DFT results

1. hydrogenated amorphous silicon nitride (SiN:H) with 20% H (modelled as Si44N62H26), reaction Si-H + HBr → Si-Br + H2 of one molecule with one Si-H bond, at one 1.47 Å bond picked as typical, with the attacked Si bonded to 1 H and 3 N, and the leaving H to 1 Si: rev-vdW-DF2 on r2SCAN+rVV10 geometries (remark: barely checked against measurements; the glass is a bond-switching model; probably about 0.2 eV too low, to judge by coupled cluster on molecules; the highest of 2 saddles) transition-state energy (relative to the free gas and the empty glass) 1.30 eV, activation barrier (from the molecule's lowest state beside the bond) 0.73 eV
2. amorphous Al₂O₃ film surface with an areal OH density of 7.2/nm², reaction AlMe3 → AlMe2* + Me* (AlMe3 = trimethylaluminium) at a full inhibitor layer of acetic acid (bound by AcOH + OH* → C2H3O2* + H2O; 5.4 per nm²), less one molecule per cell,, 1.11 nm² cell: optB88-vdW//r2SCAN+rVV10 (remark: not checked against measurements; from a constrained structure, not a true saddle; one patch of a glass that a learned potential made; the reference layer relaxed to a lower form; the slab has a lower form) transition-state energy (relative to the separated reactants) 0.78 eV, activation barrier (from the adsorbed state) 2.29 eV, shift of the transition-state energy by the inhibitor (inhibited less uninhibited surface, each at its best site) 1.96 eV
3. OH- and NH-terminated β-Si₃N₄(0001) (6.0 OH/nm², 6.0 NH/nm²), reaction O-[C3H9Si]* + HfCl4 → O-HfCl3* + [C3H9Si]Cl at a full inhibitor layer of (dimethylamino)trimethylsilane (bound by SiMe3(NMe2) + H* → SiC3H9* + C2H7N; 2.0 per nm²), 1.50 nm² cell: optB88-vdW//r2SCAN+rVV10 (remark: not checked against measurements; the slab has a lower form) transition-state energy (relative to the separated reactants) 1.50 eV, activation barrier (from the adsorbed state) 1.94 eV, reaction energy (from the separated reactants to the adsorbed products) 0.39 eV, reaction energy (from the separated reactants to the separated products) 0.74 eV
4. bare TiN(100), reaction MoF6 → MoF5* + F* at a full inhibitor layer of butylphosphonic acid (bound by BuPO3H2 → PC4H10O3* + ½ H2; 5.6 per nm²), 1.78 nm² cell: rev-vdW-DF2//r2SCAN+rVV10 (remark: not checked against measurements; from a constrained structure, not a true saddle; its electronic state is in doubt) transition-state energy (relative to the separated reactants) 5.82 eV, shift of the transition-state energy by the inhibitor (inhibited less uninhibited surface, each at its best site) 9.44 eV
5. a-SiC:H with 42 at.% H (modeled as Si₄₀C₄₄H₆₀), reaction Si-CH3 + NH3 → Si-NH2 + CH4 of one molecule with one Si-CH3 bond, at one 1.89 Å bond picked as typical, with the attacked Si bonded to 4 C, and the leaving C to 3 H and 1 Si at angles of 111°, 111° and 112° to the bond: r2SCAN on r2SCAN+rVV10 geometries (remark: barely checked against measurements; the glass is a bond-switching model; probably about 0.2 eV too low, to judge by coupled cluster on molecules) transition-state energy (relative to the free gas and the empty glass) 3.14 eV, activation barrier (from the molecule's lowest state beside the bond) 2.45 eV
6. hydroxylated m-ZrO₂(1̄11) with 4.5 bridging OH/nm², reaction SiMe3(NMe2) → SiMe3* + NMe2* (SiMe3(NMe2) = (dimethylamino)trimethylsilane), 1.33 nm² cell: ωB97M-V//r2SCAN+rVV10 (remark: r2SCAN+rVV10 missed its lab check on barriers; the saddle may be that of another motion) transition-state energy (relative to the separated reactants) 0.08 eV
7. amorphous SiO₂ film surface with an areal OH density of 4.1/nm², reaction O-H* + HfCl4 → O-HfCl3* + HCl at a full inhibitor layer of pivalic acid (bound by tBuCOOH + OH* → C5H9O2* + H2O; 2.8 per nm²), 1.45 nm² cell: ωB97M-V//r2SCAN+rVV10 (remark: not checked against measurements; one patch of a glass that a learned potential made; the slab has a lower form) transition-state energy (relative to the separated reactants) -0.60 eV, activation barrier (from the adsorbed state) 0.74 eV, shift of the transition-state energy by the inhibitor (inhibited less uninhibited surface, each at its best site) 0.11 eV, reaction energy (from the separated reactants to the adsorbed products) -0.82 eV, reaction energy (from the separated reactants to the separated products) -0.91 eV
8. Si(100)-2×1:H, with a single H on every dimer atom, reaction MoOCl4 → MoOCl3* + Cl* (opening one of the surface's Si-Si bonds), 1.18 nm² cell: r2SCAN+rVV10 (remark: this method missed its lab check on barriers; a higher saddle may lie on the way; a spin crossing wasn't calculated; from a constrained structure, not a true saddle; its electronic state is in doubt; the path was followed in a higher electronic state) transition-state energy (relative to the separated reactants) -1.60 eV
9. pristine Ru(0001), reaction Ru(EtCp)2 → C14H17Ru* + H* (by C-H scission; Ru(EtCp)2 = bis(ethylcyclopentadienyl)ruthenium) at a full inhibitor layer of butanal (bound by butanal → C4H7O* + ½ H2; 3.8 per nm²), 1.57 nm² cell: optB88-vdW//r2SCAN+rVV10 (remark: not checked against measurements; the inhibitors move aside, over an unknown barrier) transition-state energy (relative to the separated reactants) 0.74 eV, activation barrier (from the adsorbed state) 1.70 eV, shift of the transition-state energy by the inhibitor (inhibited less uninhibited surface, each at its best site) 2.41 eV, reaction energy (from the separated reactants to the adsorbed products) 0.15 eV
10. amorphous carbon-doped silicon oxide (SiCOH) with a methyl/Si molar ratio of unity (represented by Si₂₂C₂₂O₃₃H₆₆), reaction Si-CH3 + H2O → Si-OH + CH4 of one molecule with one Si-CH3 bond, at one 1.85 Å bond picked for a low transition state, with the attacked Si bonded to 2 O and 2 C, and the leaving C to 3 H and 1 Si at angles of 111°, 111° and 113° to the bond: r2SCAN+rVV10 (remark: barely checked against measurements; the glass is a bond-switching model; probably about 0.2 eV too low, to judge by coupled cluster on molecules) transition-state energy (relative to the free gas and the empty glass) 1.59 eV, activation barrier (from the molecule's lowest state beside the bond) 2.07 eV
11. pristine W(110), reaction HfCl4 → HfCl3* + Cl* at a full inhibitor layer of 3-hexyne (bound by hexyne → C6H9* + ½ H2; 3.4 per nm²), less one molecule per cell,, 1.48 nm² cell: rev-vdW-DF2//r2SCAN+rVV10 (remark: not checked against measurements; from a constrained structure, not a true saddle; the top may be a constrained point on the way into the layer) transition-state energy (relative to the separated reactants) -0.31 eV, shift of the transition-state energy by the inhibitor (inhibited less uninhibited surface, each at its best site) 2.31 eV
12. clean C54-TiSi₂(001), reaction Hf(OiPr)4 → Hf(OiPr)3* + OiPr* (with further changes of bonds; Hf(OiPr)4 = tetraisopropoxohafnium), 1.57 nm² cell: RPBE//r2SCAN+rVV10 (remark: r2SCAN+rVV10 missed its lab check on barriers; a higher saddle may lie on the way; a lower path may exist; other bonds change too; the slab has a lower form) transition-state energy (relative to the separated reactants) 0.04 eV
13. amorphous InGaZnO₄ film surface with an areal OH density of 6.9/nm², reaction O-H* + Hf(NMe2)4 → O-Hf(NMe2)3* + HNMe2 (Hf(NMe2)4 = tetrakis(dimethylamido)hafnium), 1.16 nm² cell: rev-vdW-DF2//r2SCAN+rVV10 (remark: r2SCAN+rVV10 missed its lab check on barriers; a lower path may exist; one patch of a glass that a learned potential made; the slab has a lower form) transition-state energy (relative to the separated reactants) -1.63 eV
14. amorphous HfO2 with 6.7 OH per nm², reaction O-H* + HfCl4 → O-HfCl3* + HCl at a full inhibitor layer of butylamine (bound by BuNH2 + OH* → C4H10N* + H2O; 4.2 per nm²), less one molecule per cell,, 1.19 nm² cell: rev-vdW-DF2//r2SCAN+rVV10 (remark: not checked against measurements; an unconfirmed saddle; one patch of a glass that a learned potential made) transition-state energy (relative to the separated reactants) -0.71 eV, activation barrier (from the adsorbed state) 1.00 eV, shift of the transition-state energy by the inhibitor (inhibited less uninhibited surface, each at its best site) 0.61 eV
15. glassy phosphosilicate network of composition Si₃₂P₄O₇₄ with 0.125 P atoms per Si, reaction Si-O + HBr → Si-Br + H-O of one molecule with one Si-O bond, mean over 3 typical bonds: PBE0-D3(BJ) on r2SCAN+rVV10 geometries (remark: barely checked against measurements; the glass is a bond-switching model; probably about 0.2 eV too low, to judge by coupled cluster on molecules; at some sites the attacked bond doesn't fully break) transition-state energy (relative to the free gas and the empty glass) 1.87 eV, activation barrier (from the molecule's lowest state beside the bond) 1.75 eV
16. amorphous Ta2O5 with 4.7 OH per nm², reaction Ru(tmm)(CO)3 → Ru(tmm)(CO)2* + CO (Ru(tmm)(CO)3 = tricarbonyl(trimethylenemethane)ruthenium) at a full inhibitor layer of trimethoxy(propyl)silane (bound by Si(nPr)(OMe)3 + H* → SiC5H13O2* + CH4O; 1.6 per nm²), 1.27 nm² cell: r2SCAN+rVV10 (remark: not checked against measurements; an unconfirmed saddle; one patch of a glass that a learned potential made; the slab has a lower form) transition-state energy (relative to the separated reactants) 1.01 eV, activation barrier (from the adsorbed state) 1.71 eV, shift of the transition-state energy by the inhibitor (inhibited less uninhibited surface, each at its best site) 0.32 eV
17. pristine Cu(111), reaction Ru(tmm)(CO)3 → Ru(tmm)(CO)2* + CO* (Ru(tmm)(CO)3 = tricarbonyl(trimethylenemethane)ruthenium) at a full inhibitor layer of methanesulfonic acid (bound by MeSO3H → CH3SO3* + ½ H2; 5.4 per nm²), less one molecule per cell,, 1.48 nm² cell: optB88-vdW//r2SCAN+rVV10 (remark: not checked against measurements; from a constrained structure, not a true saddle; the inhibitors move aside, over an unknown barrier; the reference layer relaxed to a lower form) transition-state energy (relative to the separated reactants) 1.53 eV, activation barrier (from the adsorbed state) 2.28 eV, shift of the transition-state energy by the inhibitor (inhibited less uninhibited surface, each at its best site) 1.57 eV
18. non-crystalline SiO₂ with 1 mol of OH per 6 mol of Si (simulation cell Si₃₆O₇₅H₆), reaction Si-OH + HCl → Si-Cl + H2O of one molecule with one Si-OH bond, mean over 3 typical bonds: rev-vdW-DF2 on r2SCAN+rVV10 geometries (remark: barely checked against measurements; the glass is a bond-switching model; probably about 0.2 eV too low, to judge by coupled cluster on molecules) transition-state energy (relative to the free gas and the empty glass) 0.94 eV, activation barrier (from the molecule's lowest state beside the bond) 1.24 eV